crystal	method	remark	result
fcc Au (111)/tetragonal Tb2O2Te (103) interface	r2SCAN+rVV10	this method failed a lab check: work of separation	interfacial work of separation 1.19 J/m^2
rhombohedral Ni3C (10-14)/D03 LaMg3 (111) interface	r2SCAN+rVV10	-	interfacial work of separation 3.51 J/m^2; shortest film–substrate distance 2.16 Å; Φ(film) − Φ(substrate) 2.46 eV